Simulation summary

When BaAlGaSe4 (#40) is calculated with PET-OMat-S (machine-learned potential), the compression modulus is 26 GPa.
We ran GGA-PBEsol on Ti4Co3Cu (#47) and found that its compression modulus is 175 GPa.
When Nb6VZn (#139) is calculated with PET-OMat-S (machine-learned potential), the compression modulus is 156 GPa.
When La3YP4 (#221) is calculated with GGA-PBEsol, the compression modulus is 80 GPa.
When γ-CuBr (at 2 GPa) is calculated with GGA-PBEsol, the compression modulus is 65 GPa. Experimentally, CuBr (F-43m) at ambient pressure has a bulk modulus of 38.7 GPa.
When ordered Cd0.625Hg0.125Zn0.25Se (#156) is calculated with GGA-PBEsol, the compression modulus is 54 GPa.
When ordered La3Al0.5In0.5C (#225) is calculated with HSE06, the compression modulus is 59 GPa.
When ZrVAg (#129) is calculated with PET-OMAD-S (machine-learned potential), the compression modulus is 116 GPa.
We ran GGA-PBEsol on Fe7Ga (#139) and found that its compression modulus is 152 GPa.
When NaLaHf2O6 (R3) is calculated with HSE06, the compression modulus is 149 GPa.
When MgSiO3 (#155) is calculated with GGA-PBEsol, the compression modulus is 216 GPa. Experiment gives MgSiO3 (perovskite, Pnma) a bulk modulus of 253 GPa (298 K, adiabatic).
We ran HSE06 on ZrRhPdAu (Pmmm) and found that its compression modulus is 197 GPa.
When Ag2HgSnS2Te2 (#42) is calculated with PET-OMAD-S (machine-learned potential), the compression modulus is 48 GPa.
We ran PET-OMAD-S (machine-learned potential) on La3ScS4 (#65) and found that its compression modulus is 101 GPa.
We ran SevenNet-l3i5 (machine-learned potential) on Ca4Ta2O9 (#176) and found that its compression modulus is 98 GPa.
We ran rVV10 on ordered ScSi0.5Ge0.5Te3 (#146) and found that its compression modulus is 28 GPa.
We ran PET-OMAD-S (machine-learned potential) on Li6YLuP4 (#12) and found that its compression modulus is 62 GPa.
We ran GGA-PBEsol on LaPdGa2Si (#44) and found that its compression modulus is 106 GPa.
We ran HSE06 on CaRuN (P42/mmc) and found that its compression modulus is 132 GPa.
When CdTiTeO6 (P312) is calculated with SevenNet-0 (machine-learned potential), the compression modulus is 105 GPa.
When CuAl3P2Se2 (#115) is calculated with PET-OMAD-S (machine-learned potential), the compression modulus is 77 GPa.
We ran PET-MAD-S 1.6 (machine-learned potential) on RbGaF4 (#123) and found that its compression modulus is 59 GPa.
When BaCaGa (#129) is calculated with PET-OMAD-S (machine-learned potential), the compression modulus is 21 GPa.
We ran MACE-MPA-0 (machine-learned potential) on Ta2W3Ge (#166) and found that its compression modulus is 250 GPa.
We ran GGA-PBEsol on ordered CoPSe0.5S0.5 (#4) and found that its compression modulus is 168 GPa.
We ran GGA-PBEsol on ordered Cd0.2Hg0.8Se (#82) and found that its compression modulus is 52 GPa.
We ran PET-MAD-S 1.6 (machine-learned potential) on NbV2C2 (#166) and found that its compression modulus is 212 GPa.
We ran GGA-PBEsol on HfPdGe (#216) and found that its compression modulus is 150 GPa.
When TiRhAs (#216) is calculated with GGA-PBEsol, the compression modulus is 171 GPa.
When Ni2GaAl (Fm-3m) is calculated with r²SCAN, the compression modulus is 177 GPa.
When V3InC2 (#194) is calculated with HSE06, the compression modulus is 209 GPa.
We ran HSE03+SOC on KLu2NbO6 (R3) and found that its compression modulus is 125 GPa.